Calculated properties

We ran HSE06 ΔSCF on r2SCAN+rVV10 geometries on a surface Hf atom (bonded to 4 O and 2 F, and to F of the adsorbate; 1.1 Å below the adsorbate-free surface's top heavy atom) beside intact adsorbed CF4 on fluorinated monoclinic HfO2(001), with 7.6 bridging F per nm² (coverage 0.95 per nm²) (remark: its lab check passed, but had no case like this; one of several forms of this termination; the surface is metastable, as it has a lower form; less sure for a transition metal in a compound) and found that its hafnium 4f7/2 core-electron binding energy shift (ΔCEBE) from the same level in the substrate is 0.24 eV.